C10H9NO3 in P-1, #2
functional: r2SCAN+rVV10
number of 2p electrons per carbon atom in filled states: 2.6
mean energy of the filled carbon 2p states measured from the valence band edge: -4.60 eV
number of 1s electrons per hydrogen atom in filled states: 0.6
mean energy of the filled hydrogen 1s states measured from the valence band edge: -5.22 eV
number of 2p electrons per oxygen atom in filled states: 4.5
mean energy of the filled oxygen 2p states measured from the valence band edge: -3.37 eV

K2MgPuO6 (potassium magnesium plutonium oxide) in Fm-3m, #225
functional: r2SCAN meta-GGA
number of 3p electrons per potassium atom in filled states: 6.0
mean energy of the filled potassium 3p states measured from the valence band edge: -11.13 eV
number of 6d electrons per plutonium atom in filled states: 1.7
mean energy of the filled plutonium 6d states measured from the valence band edge: -3.13 eV
number of 5f electrons per plutonium atom in filled states: 4.7
mean energy of the filled plutonium 5f states measured from the valence band edge: -2.33 eV

Au-Al-Sn compound Au2Al2Sn in I4/mmm, #139
functional: r2SCAN meta-GGA
number of 5d electrons per gold atom in filled states: 9.6
normalized first moment of the occupied Au 5d projected density of states about EF: -5.73 eV
number of 3p electrons per aluminum atom in filled states: 2.2
normalized first moment of the occupied Al 3p projected density of states about EF: -4.66 eV
number of 5s electrons per tin atom in filled states: 1.8
normalized first moment of the occupied Sn 5s projected density of states about EF: -6.34 eV

BaSrNi4Ge2 (barium strontium nickel germanide) in P-6m2, #187
functional: r2SCAN meta-GGA
number of 4p electrons per germanium atom in filled states: 3.6
normalized first moment of the occupied Ge 4p projected density of states about EF: -3.38 eV

RbPaPo3 in P63/mmc, #194
functional: r2SCAN+rVV10
number of 4p electrons per rubidium atom in filled states: 6.0
normalized first moment of the occupied Rb 4p projected density of states about EF: -12.01 eV
number of 6d electrons per protactinium atom in filled states: 2.9
normalized first moment of the occupied Pa 6d projected density of states about EF: -3.25 eV
number of 5f electrons per protactinium atom in filled states: 1.7
normalized first moment of the occupied Pa 5f projected density of states about EF: -1.35 eV

Sc-Ag-Au compound Sc2AgAu in P4/mmm, #123
functional: r2SCAN meta-GGA
number of 3d electrons per scandium atom in filled states: 1.9
normalized first moment of the occupied Sc 3d projected density of states about EF: -2.09 eV
number of 4d electrons per silver atom in filled states: 9.7
normalized first moment of the occupied Ag 4d projected density of states about EF: -5.40 eV
number of 5d electrons per gold atom in filled states: 9.6
normalized first moment of the occupied Au 5d projected density of states about EF: -5.17 eV

Ni3Mn2V(PO4)6 in R3
functional: r2SCAN+U
number of 3d electrons per nickel atom in filled states: 8.1
normalized first moment of the occupied Ni 3d projected density of states about EF: -2.63 eV
number of 3d electrons per manganese atom in filled states: 5.0
normalized first moment of the occupied Mn 3d projected density of states about EF: -3.11 eV
number of 3d electrons per vanadium atom in filled states: 2.8
normalized first moment of the occupied V 3d projected density of states about EF: -4.86 eV

IrAsTe4 in P2/m, #10
functional: r2SCAN+rVV10
number of 5d electrons per iridium atom in filled states: 8.0
normalized first moment of the occupied Ir 5d projected density of states about EF: -3.18 eV
number of 4s electrons per arsenic atom in filled states: 1.8
normalized first moment of the occupied As 4s projected density of states about EF: -11.18 eV
number of 4p electrons per arsenic atom in filled states: 3.2
normalized first moment of the occupied As 4p projected density of states about EF: -4.34 eV

C14H14Br4Hg2S2 in C2/c
functional: r2SCAN+rVV10
number of 5d electrons per mercury atom in filled states: 9.9
mean energy of the filled mercury 5d states measured from the valence band edge: -5.65 eV
number of 2p electrons per carbon atom in filled states: 3.2
number of 1s electrons per hydrogen atom in filled states: 0.7
mean energy of the filled hydrogen 1s states measured from the valence band edge: -5.22 eV
number of 3p electrons per sulfur atom in filled states: 4.1

ErPt3Al5 in Pnma
functional: r2SCAN meta-GGA
number of 5d electrons per erbium atom in filled states: 2.0
normalized first moment of the occupied Er 5d projected density of states about EF: -2.81 eV
number of 5d electrons per platinum atom in filled states: 9.0
normalized first moment of the occupied Pt 5d projected density of states about EF: -4.40 eV
number of 3p electrons per aluminum atom in filled states: 2.2
normalized first moment of the occupied Al 3p projected density of states about EF: -4.15 eV

V12Al3C8 in P63/mcm
functional: r2SCAN meta-GGA
number of 3d electrons per vanadium atom in filled states: 3.9
normalized first moment of the occupied V 3d projected density of states about EF: -2.98 eV
number of 3p electrons per aluminum atom in filled states: 2.3
normalized first moment of the occupied Al 3p projected density of states about EF: -3.47 eV
number of 2p electrons per carbon atom in filled states: 3.3
normalized first moment of the occupied C 2p projected density of states about EF: -4.67 eV

Sr-La-Bi compound SrLa3Bi4 in P2/c, #13
functional: r2SCAN+rVV10
number of 5d electrons per lanthanum atom in filled states: 2.0
number of 4f electrons per lanthanum atom in filled states: 0.1
normalized first moment of the occupied La 4f projected density of states about EF: -0.63 eV
number of 6s electrons per bismuth atom in filled states: 1.7
normalized first moment of the occupied Bi 6s projected density of states about EF: -9.72 eV
number of 6p electrons per bismuth atom in filled states: 4.0

KAgMnBr5 (potassium silver manganese bromide) in C2/c, #15
functional: r2SCAN+U+rVV10
number of 3p electrons per potassium atom in filled states: 6.0
normalized first moment of the occupied K 3p projected density of states about EF: -12.43 eV
number of 4d electrons per silver atom in filled states: 9.7
normalized first moment of the occupied Ag 4d projected density of states about EF: -3.27 eV
number of 3d electrons per manganese atom in filled states: 5.2
normalized first moment of the occupied Mn 3d projected density of states about EF: -3.27 eV

Cs2MgVCl6 in P-3m1
functional: r2SCAN+U+rVV10
number of 5p electrons per cesium atom in filled states: 6.0
mean energy of the filled cesium 5p states measured from the valence band edge: -7.94 eV
number of 3d electrons per vanadium atom in filled states: 3.7
mean energy of the filled vanadium 3d states measured from the valence band edge: -0.94 eV
number of 3p electrons per chlorine atom in filled states: 5.7
mean energy of the filled chlorine 3p states measured from the valence band edge: -3.44 eV

Na2SrPaS4 (sodium strontium protactinium sulfide) in I-4m2, #119
functional: r2SCAN+rVV10
number of 6d electrons per protactinium atom in filled states: 2.4
number of 5f electrons per protactinium atom in filled states: 1.8
mean energy of the filled protactinium 5f states measured from the valence band edge: -1.16 eV
number of 3p electrons per sulfur atom in filled states: 4.9
mean energy of the filled sulfur 3p states measured from the valence band edge: -3.17 eV

C11H12O2 in P-1
functional: r2SCAN+rVV10
number of 2p electrons per carbon atom in filled states: 2.8
mean energy of the filled carbon 2p states measured from the valence band edge: -4.38 eV
number of 1s electrons per hydrogen atom in filled states: 0.7
mean energy of the filled hydrogen 1s states measured from the valence band edge: -4.95 eV
number of 2p electrons per oxygen atom in filled states: 4.7
mean energy of the filled oxygen 2p states measured from the valence band edge: -4.31 eV

Sc-Co-Sn compound Sc4Co2Sn5 in P2/m, #10
functional: r2SCAN meta-GGA
number of 5p electrons per tin atom in filled states: 2.8
normalized first moment of the occupied Sn 5p projected density of states about EF: -3.18 eV

Ca6Pd5Pt in Cmmm
functional: r2SCAN meta-GGA
number of 4d electrons per palladium atom in filled states: 9.7
normalized first moment of the occupied Pd 4d projected density of states about EF: -2.63 eV
number of 5d electrons per platinum atom in filled states: 9.5
normalized first moment of the occupied Pt 5d projected density of states about EF: -2.76 eV

Y3InGe in Fmm2
functional: r2SCAN meta-GGA
number of 4d electrons per yttrium atom in filled states: 2.0
normalized first moment of the occupied Y 4d projected density of states about EF: -1.79 eV
number of 5s electrons per indium atom in filled states: 1.1
normalized first moment of the occupied In 5s projected density of states about EF: -5.84 eV
number of 5p electrons per indium atom in filled states: 2.5
normalized first moment of the occupied In 5p projected density of states about EF: -1.78 eV

Y3Cu2B2N3 in I4/mmm, #139
functional: r2SCAN meta-GGA
number of 2p electrons per nitrogen atom in filled states: 4.1
normalized first moment of the occupied N 2p projected density of states about EF: -4.15 eV

C6H8Cu2I2N2 in P-1, #2
functional: r2SCAN+rVV10
number of 2p electrons per nitrogen atom in filled states: 3.7
mean energy of the filled nitrogen 2p states measured from the valence band edge: -6.38 eV
number of 1s electrons per hydrogen atom in filled states: 0.6
mean energy of the filled hydrogen 1s states measured from the valence band edge: -7.25 eV
number of 3d electrons per copper atom in filled states: 9.8
mean energy of the filled copper 3d states measured from the valence band edge: -1.28 eV

Zr in Ibam, #72
functional: r2SCAN meta-GGA
number of 4d electrons per zirconium atom in filled states: 3.1
normalized first moment of the occupied Zr 4d projected density of states about EF: -1.44 eV

Hf4SiN2 in Cmcm, #63
functional: r2SCAN meta-GGA
number of 5d electrons per hafnium atom in filled states: 2.8
normalized first moment of the occupied Hf 5d projected density of states about EF: -3.17 eV
number of 3p electrons per silicon atom in filled states: 3.0
normalized first moment of the occupied Si 3p projected density of states about EF: -3.54 eV
number of 2p electrons per nitrogen atom in filled states: 4.1
normalized first moment of the occupied N 2p projected density of states about EF: -5.45 eV

Y2TeSe in R3m
functional: r2SCAN+rVV10
number of 4d electrons per yttrium atom in filled states: 2.2
number of 5s electrons per tellurium atom in filled states: 1.6
normalized first moment of the occupied Te 5s projected density of states about EF: -12.61 eV
number of 5p electrons per tellurium atom in filled states: 4.5
normalized first moment of the occupied Te 5p projected density of states about EF: -4.20 eV
number of 4p electrons per selenium atom in filled states: 4.5

C10H9BrN4S in P-1, #2
functional: r2SCAN+rVV10
number of 3p electrons per sulfur atom in filled states: 4.4
mean energy of the filled sulfur 3p states measured from the valence band edge: -1.51 eV
number of 4p electrons per bromine atom in filled states: 5.0
mean energy of the filled bromine 4p states measured from the valence band edge: -2.63 eV

SrPd5As3 (strontium palladium arsenide) in Cmcm, #63
functional: r2SCAN meta-GGA
number of 4d electrons per palladium atom in filled states: 9.2
normalized first moment of the occupied Pd 4d projected density of states about EF: -3.38 eV
number of 4s electrons per arsenic atom in filled states: 1.7
normalized first moment of the occupied As 4s projected density of states about EF: -11.86 eV
number of 4p electrons per arsenic atom in filled states: 3.7
normalized first moment of the occupied As 4p projected density of states about EF: -4.20 eV

C8H12NO5PS2 in P21/m, #11
functional: r2SCAN+rVV10
number of 2p electrons per carbon atom in filled states: 2.9
mean energy of the filled carbon 2p states measured from the valence band edge: -4.49 eV
number of 1s electrons per hydrogen atom in filled states: 0.7
mean energy of the filled hydrogen 1s states measured from the valence band edge: -5.44 eV
number of 3p electrons per phosphorus atom in filled states: 1.3
mean energy of the filled phosphorus 3p states measured from the valence band edge: -5.55 eV

PaVO5 in C2/c
functional: r2SCAN meta-GGA
number of 2p electrons per oxygen atom in filled states: 4.6
mean energy of the filled oxygen 2p states measured from the valence band edge: -2.05 eV

Co3Mn3Nb2O16 (cobalt manganese niobium oxide) in P1, #1
functional: r2SCAN+U
number of 3d electrons per cobalt atom in filled states: 7.1
mean energy of the filled cobalt 3d states measured from the valence band edge: -2.58 eV
number of 3d electrons per manganese atom in filled states: 4.8
mean energy of the filled manganese 3d states measured from the valence band edge: -3.94 eV
number of 4d electrons per niobium atom in filled states: 2.5
mean energy of the filled niobium 4d states measured from the valence band edge: -4.17 eV

Cu-In-Ga compound CuInGa2 in Cmcm, #63
functional: r2SCAN meta-GGA
number of 3d electrons per copper atom in filled states: 9.7
normalized first moment of the occupied Cu 3d projected density of states about EF: -3.83 eV
number of 5s electrons per indium atom in filled states: 1.2
normalized first moment of the occupied In 5s projected density of states about EF: -4.82 eV
number of 5p electrons per indium atom in filled states: 1.7
normalized first moment of the occupied In 5p projected density of states about EF: -4.57 eV

Ni-Pd-Al compound NiPd4Al5 in P4/mmm, #123
functional: r2SCAN meta-GGA
number of 3d electrons per nickel atom in filled states: 9.0
normalized first moment of the occupied Ni 3d projected density of states about EF: -2.21 eV
number of 4d electrons per palladium atom in filled states: 9.4
normalized first moment of the occupied Pd 4d projected density of states about EF: -4.19 eV
number of 3p electrons per aluminum atom in filled states: 2.2
normalized first moment of the occupied Al 3p projected density of states about EF: -4.39 eV

Zr2Co3Ge in R-3m
functional: r2SCAN meta-GGA
number of 4p electrons per germanium atom in filled states: 3.1
normalized first moment of the occupied Ge 4p projected density of states about EF: -4.15 eV